formula, case, method, remark, ¹⁷O C_Q [MHz], electric-field-gradient (EFG) asymmetry η
amorphous Ga-Zn mixed oxide with a molar Ga-to-Zn ratio of 1:1, "O atom (bonded to 2 Ga and 1 Zn; 3.98 Å from the defect) at an O vacancy (charge +2; the missing O was bonded to 1 Ga and 3 Zn; nearest metals Ga at 2.1 Å, Zn at 2.2 Å, Zn at 2.3 Å, Zn at 2.4 Å and Zn at 3.7 Å)", r2SCAN meta-GGA, such values missed their lab check; a learned potential made the glass, 5.33, 0.27